{"formula": "neutral hydrolysis in water of the Ge–O bond in the Ge silicate cluster model GeF3–OSi(OH)3", "case": "associative mechanism, in pure water, 3 extra water molecules treated explicitly", "xc": "ωB97M-V/SMD//B3LYP-D4", "remark": "this method missed its lab check", "ΔGRC relative to isolated reactants (T = 25 °C) [kJ/mol]": 5.0, "ΔG of TS1 for Ge-O bond formation at 25 °C with respect to the separate reactants [kJ/mol]": 9.5, "relative Gibbs energy of intermediate 1 (adduct, 25 °C, separated reactants = 0) [kJ/mol]": -30.5, "ΔG of TS2 vs. separated reactants (Ge–O formation, 25 °C) [kJ/mol]": -19.2, "second-intermediate free energy referenced to the free reactants (adduct, 25 °C) [kJ/mol]": -58.4, "G(TS3, 2 H transfers) − ΣG(isolated reactants) at 25 °C [kJ/mol]": -26.4}
{"formula": "aqueous cleavage of the Si-H bond of SiH2(CH3)-H (a cluster model of hydrogen-rich SiC or SiCO) by HF", "case": "3 additional explicit water molecules, 1 M etchant, direct pathway without adduct formation", "xc": "DLPNO-CCSD(T)/CBS//B3LYP-D4 plus ωB97M-V/SMD solvation", "remark": "this method missed its lab check", "ΔGRC relative to isolated reactants (T = 25 °C) [kJ/mol]": 27.0, "ΔG‡ vs. separated reactants (Si–F formation, Si–H cleavage, 4 H transfers, 25 °C) [kJ/mol]": 110.2, "Gibbs free energy of the product complex relative to the separated reactants at 25 °C [kJ/mol]": -60.9}
{"formula": "aqueous oxidation of the Ge-H bond of GeH2(GeH3)-H (a cluster model of germanium) by H2O2 with F⁻", "case": "3 extra explicit H2O, preassociated etchant at 1 mol/L, concerted oxidation", "xc": "PBE0-D3(BJ)/SMD//B3LYP-D4", "remark": "this method missed its lab check", "ΔGRC relative to isolated reactants (T = 25 °C) [kJ/mol]": 21.3, "GTS − G_reactants (separated reactants) for forming Ge-O and H-O, breaking Ge-H and O-O and transferring H, at 25 °C [kJ/mol]": 134.7, "Gibbs free energy of the product complex relative to the separated reactants at 25 °C [kJ/mol]": -334.5}
{"formula": "cleavage of the Al–O bond by aqueous F⁻ in the AlF2(H2O)-OAl(OH)2(H2O) cluster model of Al2O3", "case": "3 additional explicit water molecules, 1 M etchant, pathway in which the metal first binds the incoming group", "xc": "ωB97M-V/C-PCM//B3LYP-D4", "remark": "this method missed its lab check; includes the metal's uptake of water; the metal may hold too few waters; forms with a further bridge, which can be much lower, were left out", "ΔGRC relative to isolated reactants (T = 25 °C) [kJ/mol]": -48.7, "Gibbs free energy of the product complex relative to the separated reactants at 25 °C [kJ/mol]": -61.8}
{"formula": "aqueous cleavage of the Sn-O bond of Sn(CH3)(OH)2-OSn(OH)2CH3 (a cluster model of a tin-oxo resist) by water (helped by NH3)", "case": "with 3 extra water molecules treated explicitly, 1 mol L⁻¹ etchant, via hydrolysis", "xc": "ωB97M-V/SMD//B3LYP-D4", "remark": "this method missed its lab check; includes the metal's uptake of water; the metal may hold too few waters; forms with a further bridge, which can be much lower, were left out", "ΔGRC relative to isolated reactants (T = 25 °C) [kJ/mol]": -33.0, "relative Gibbs free energy of the Sn–O cleavage TS at 25 °C (separated reactants = 0) [kJ/mol]": 0.3, "Gibbs free energy of the product complex relative to the separated reactants at 25 °C [kJ/mol]": -18.3}
{"formula": "the aqueous cleavage of the Ge-O bond of Ge(GeH3)3-OH (a cluster model of germanium) by water", "case": "3 further explicit waters, in pure water, associative path", "xc": "ωB97M-V/C-PCM//B3LYP-D4", "remark": "this method missed its lab check", "ΔGRC relative to isolated reactants (T = 25 °C) [kJ/mol]": 16.8, "relative Gibbs energy of the intermediate adduct (25 °C, separated reactants taken as zero) [kJ/mol]": 113.4, "Gibbs free energy of the product complex relative to the separated reactants at 25 °C [kJ/mol]": 18.4}
{"formula": "Si(OH)3-SiH2F + HO2⁻ reaction in water (Si–Si bond oxidation, silicon cluster model)", "case": "3 additional explicit water molecules, 1 M etchant, stepwise oxidation", "xc": "r²SCAN-D4/SMD//B3LYP-D4", "remark": "this method missed its lab check", "ΔGRC relative to isolated reactants (T = 25 °C) [kJ/mol]": -22.3, "Gibbs free energy difference ΔG at 25 °C of transition state 1 (Si-O formation accompanied by H transfer) with respect to the sum of the isolated reactants [kJ/mol]": -18.2, "Gibbs free energy of the intermediate (bond intact) relative to the separated reactants at 25 °C [kJ/mol]": -45.3, "Gibbs energy at 25 °C of the 2nd TS (forming bond Si–O, breaking bonds Si–Si and O–O, 3 hydrogen transfers) minus that of the separated reactants [kJ/mol]": -39.1, "Gibbs free energy of the product complex relative to the separated reactants at 25 °C [kJ/mol]": -605.5}
{"formula": "Si-N cleavage reaction in silicon nitride wet etching by aqueous HF2⁻ (model cluster SiF3-N(SiH3)2)", "case": "no further explicit waters, etchant at 1 mol/L, associative path", "xc": "r²SCAN-D4/SMD//B3LYP-D4", "remark": "this method missed its lab check; with so few waters the separated reactants lie too high, so the etchant seems too reactive", "ΔGRC relative to isolated reactants (T = 25 °C) [kJ/mol]": 23.9, "relative Gibbs energy of intermediate 1 (adduct, 25 °C, separated reactants = 0) [kJ/mol]": -34.0, "Gibbs free energy ΔG at 25 °C of the second transition state, in which the Si–F bond forms and hydrogen is transferred, referenced to infinitely separated reactants [kJ/mol]": 9.7, "second-intermediate free energy referenced to the free reactants (adduct, 25 °C) [kJ/mol]": -82.8, "Gibbs free energy of TS3 (Si-N bond cleavage) relative to the separated reactants at 25 °C [kJ/mol]": -74.4, "Gibbs free energy of the product complex relative to the separated reactants at 25 °C [kJ/mol]": -86.9}
{"formula": "Si-Si bond of the silicon native-oxide cluster model SiH(OSiH3)(SiH3)-SiH3 undergoing oxidation by H2O2 plus HF in aqueous solution", "case": "3 additional explicit water molecules, 1 M preassociated etchant, stepwise oxidation", "xc": "PBE0-D3(BJ)/SMD//B3LYP-D4", "remark": "this method missed its lab check", "ΔGRC relative to isolated reactants (T = 25 °C) [kJ/mol]": 28.3, "relative Gibbs energy of the intermediate adduct (25 °C, separated reactants taken as zero) [kJ/mol]": 73.8, "Gibbs energy at 25 °C of the 2nd TS (forming bond Si–O, breaking bonds Si–Si and O–O, 2 hydrogen transfers) minus that of the separated reactants [kJ/mol]": 93.8, "Gibbs free energy of the product complex relative to the separated reactants at 25 °C [kJ/mol]": -482.6}
{"formula": "aqueous PAA + HF oxidation of the Ge–Si bond of GeH(SiH3)2–SiH3, a SiGe cluster model", "case": "3 extra explicit H2O, preassociated etchant at 1 mol/L, concerted oxidation", "xc": "LC-ωPBE-D3(BJ)/SMD//B3LYP-D4", "remark": "this method missed its lab check", "ΔGRC relative to isolated reactants (T = 25 °C) [kJ/mol]": 23.8, "relative Gibbs energy of the TS referenced to separated reactants (Ge-O forms, Si-O forms, Ge-Si breaks, O-O breaks, 4 H transfers, 25 °C) [kJ/mol]": 132.6, "Gibbs free energy of the product complex relative to the separated reactants at 25 °C [kJ/mol]": -394.4}
{"formula": "wet-etch step in which HF and H3O⁺ in water jointly break the Hf-O bond of the HfO2 cluster model HfF3-OHf(OH)3", "case": "with 3 extra waters treated explicitly, 1 mol L⁻¹ preassembled etchant, metal first coordinates the incoming group", "xc": "PBE0-D3(BJ)/SMD//B3LYP-D4", "remark": "this method missed its lab check; a structure keeps a stray imaginary mode; includes the metal's uptake of water; the metal may hold too few waters; forms with a further bridge, which can be much lower, were left out", "ΔGRC relative to isolated reactants (T = 25 °C) [kJ/mol]": -128.6}
{"formula": "cleavage of the Si–O bond in Si(OH)3-OH by aqueous HF2⁻", "case": "6 added explicit waters, c(etchant) = 1 mol/L, along the associative path", "xc": "LC-ωPBE-D3(BJ)/SMD//B3LYP-D4", "remark": "this method missed its lab check", "ΔGRC relative to isolated reactants (T = 25 °C) [kJ/mol]": 17.3, "ΔG of TS1 for Si-F bond formation at 25 °C with respect to the separate reactants [kJ/mol]": 54.0, "relative Gibbs energy of intermediate 1 (adduct, 25 °C, separated reactants = 0) [kJ/mol]": 41.2, "second-intermediate free energy referenced to the free reactants (adduct, 25 °C) [kJ/mol]": 27.4, "Gibbs free energy of TS3 (Si-O bond cleavage) relative to the separated reactants at 25 °C [kJ/mol]": 35.9, "Gibbs free energy of the product complex relative to the separated reactants at 25 °C [kJ/mol]": 1.4}
{"formula": "the aqueous cleavage of the Si-Ge bond of SiH2-Ge on an edge of a ten-atom cage cut from silicon and capped with H, as on a (100) face, with Si elsewhere (a cluster model of SiGe) by OH⁻", "case": "3 further explicit waters, etchant at 1 mol/L, direct path with no adduct", "xc": "PBE0-D3(BJ)/SMD//B3LYP-D4", "remark": "this method missed its lab check", "ΔGRC relative to isolated reactants (T = 25 °C) [kJ/mol]": 32.0, "first-step Gibbs energy barrier relative to the infinitely separated reactants (Si–O bond making, Si–Ge bond breaking and H transfer, 25 °C) [kJ/mol]": 52.0, "ΔG(INT) relative to isolated reactants (bond cleaved, new group on central atom, T = 25 °C) [kJ/mol]": 8.4, "Gibbs free energy change from the isolated reactants to the second transition state (hydrogen transfer) at 25 °C [kJ/mol]": 26.9, "Gibbs free energy of the product complex relative to the separated reactants at 25 °C [kJ/mol]": -17.1}
{"formula": "the aqueous cleavage of the Si-Si bond of Si(OH)3-Si(GeH3)3 (a cluster model of SiGe) by OH⁻", "case": "3 further explicit waters, etchant at 1 mol/L, associative path", "xc": "PBE0-D3(BJ)/SMD//B3LYP-D4", "remark": "this method missed its lab check", "ΔGRC relative to isolated reactants (T = 25 °C) [kJ/mol]": -22.2, "Gibbs free energy difference ΔG at 25 °C of transition state 1 (Si-O formation accompanied by H transfer) with respect to the sum of the isolated reactants [kJ/mol]": 41.7, "relative Gibbs energy of intermediate 1 (adduct, 25 °C, separated reactants = 0) [kJ/mol]": 12.3, "ΔG(separated reactants → Int2) at 25 °C, with the bond cleaved and a new substituent on the central atom [kJ/mol]": -43.3, "ΔG(TS3, H transfer) vs. separated reactants at 25 °C [kJ/mol]": -25.2, "Gibbs free energy of the product complex relative to the separated reactants at 25 °C [kJ/mol]": -86.3}
{"formula": "aqueous cleavage of the Si-H bond of SiH(NH2)2-H (a cluster model of hydrogen-rich nitride or polysilazane) by water", "case": "associative mechanism, in pure water, 3 extra water molecules treated explicitly", "xc": "LC-ωPBE-D3(BJ)/SMD//B3LYP-D4", "remark": "this method missed its lab check", "ΔGRC relative to isolated reactants (T = 25 °C) [kJ/mol]": 14.8, "Gibbs free energy difference ΔG at 25 °C of transition state 1 (Si-O formation accompanied by H transfer) with respect to the sum of the isolated reactants [kJ/mol]": 66.4, "relative Gibbs energy of intermediate 1 (adduct, 25 °C, separated reactants = 0) [kJ/mol]": 46.0, "second-intermediate free energy referenced to the free reactants (adduct, 25 °C) [kJ/mol]": -14.8, "G(TS3, 2 H transfers) − ΣG(isolated reactants) at 25 °C [kJ/mol]": 15.1, "ΔG(INT3, adduct) vs. separated reactants at 25 °C [kJ/mol]": -35.9}
{"formula": "aqueous-phase silicon–nitrogen bond scission by H2PO4⁻ in silicon oxynitride modeled as the Si(OSiH3)3-NHSiH3 cluster", "case": "3 added explicit waters, c(etchant) = 1 mol/L, along the associative path", "xc": "LC-ωPBE-D3(BJ)/SMD//B3LYP-D4", "remark": "this method missed its lab check", "ΔGRC relative to isolated reactants (T = 25 °C) [kJ/mol]": 23.2, "ΔG of TS1 for Si-O bond formation at 25 °C with respect to the separate reactants [kJ/mol]": 38.8, "relative Gibbs energy of intermediate 1 (adduct, 25 °C, separated reactants = 0) [kJ/mol]": 30.6, "ΔG(separated reactants → TS2) at 25 °C with 2 H transfers in TS2 [kJ/mol]": 56.3, "second-intermediate free energy referenced to the free reactants (adduct, 25 °C) [kJ/mol]": 7.2, "Gibbs free energy of TS3 (Si-N bond cleavage) relative to the separated reactants at 25 °C [kJ/mol]": 19.4}